DFT results

* amorphous InGaZnO4 of low density (5.24 g/cm³), O atom (bonded to 2 In, 1 Ga and 1 Zn; 3.06 Å from the defect) at an O vacancy holding one H (charge +1; as H on metal; the missing O was bonded to 2 In and 2 Zn; nearest metals In at 2.0 Å, Zn at 2.2 Å, In at 2.2 Å, Zn at 2.3 Å and Ga at 3.4 Å): LAK on r2SCAN geometries (remark: such values missed their lab check; a learned potential made the glass) ¹⁷O QCC (C_Q) -2.47 MHz
* amorphous mixed oxide of indium, gallium and zinc in the atomic proportions 3:1:1, O atom (bonded to 4 In; 3.21 Å from the defect) at an O vacancy (charge +2; the missing O was bonded to 2 In, 1 Ga and 1 Zn; nearest metals Zn at 2.1 Å, In at 2.4 Å, Ga at 2.5 Å, In at 2.7 Å and Zn at 3.3 Å): r²SCAN (remark: such values missed their lab check; a learned potential made the glass; includes a lasting rearrangement of the glass; the sign means little, as η is near 1) ¹⁷O QCC (C_Q) 2.27 MHz, electric field gradient asymmetry parameter 0.94
* amorphous mixed oxide of indium, gallium and zinc in the atomic proportions 2:2:1, O atom (bonded to 1 In, 1 Ga and 1 Zn; 2.79 Å from the defect) at interstitial H (charge -1; as a hydroxyl; nearest metals Ga at 2.4 Å, In at 2.6 Å, In at 2.6 Å, In at 2.6 Å and In at 2.9 Å): r²SCAN (remark: such values missed their lab check; a learned potential made the glass; it may ionize in a larger cell; metals trap two of the electrons, and in HSE06 such forms are almost never as stable as charge +1) ¹⁷O QCC (C_Q) 5.60 MHz, electric field gradient asymmetry parameter 0.19
* amorphous mixed oxide of indium, gallium and zinc in the atomic proportions 4:2:3, O atom (bonded to 2 In, 1 Ga and 1 Zn; 3.46 Å from the defect) at an O vacancy (charge +2; the missing O was bonded to 3 In; nearest metals In at 2.3 Å, In at 2.4 Å, In at 2.7 Å, Ga at 3.0 Å and Zn at 3.1 Å): HSE06 on r2SCAN geometries (remark: such values missed their lab check; a learned potential made the glass; includes a lasting rearrangement of the glass) ¹⁷O QCC (C_Q) -3.11 MHz